Crystal & System & Method & Remark & Cu 2p3/2 binding energy shift relative to the substrate peak [eV] \\
\hline
Cu₂O(111) (clean surface) & surface Cu atom (bonded to O, and to Cl of the adsorbate; 0.6 Å below the adsorbate-free surface's top heavy atom) beside reacted Si2Cl6 (split into Cl4Si2 (on Cu and O) and 2 × Cl (on Cu)), coverage 0.81 per nm² & PBEsol ΔSCF on r²SCAN+rVV10 geometries & its lab check passed, but had no case like this; another termination may be more stable; the surface is metastable, as it has a lower form; other products may be lower; less sure for a transition metal in a compound & 0.02 \\